Formula, Symmetry, System, Theory, E_surf [J/m²]
Co2GaGeSb, P3m1, "(0001) surface, no spin", r2SCAN, 0.28
Nb5TaSe8 (001) surface, No. 6, -, r2SCAN, 0.63
Ag14Pd3Ba2 (01-12) surface, No. 166, -, r2SCAN, 0.93
Ga4Ta2Hf (101) surface, No. 139, -, r2SCAN, 1.63
V2TiLiN4 (201) surface, No. 65, -, PBEsol, 1.04
Pd3B2, Ia-3, (111) surface, r2SCAN, 1.08
ThSc8La7O24 (110) surface, No. 6, -, r2SCAN, 1.20
Pt17Ge9 (110) surface, No. 8, -, r2SCAN, 1.14
Al2SiSe (01-12) surface, No. 155, -, r2SCAN, 0.49
AlPt8 (301) surface, No. 139, -, r2SCAN, 1.70
PbGd2ZrO7, Imma, (010) surface, r2SCAN, 1.28
CuAsSe (100) surface, No. 60, -, r2SCAN, 0.35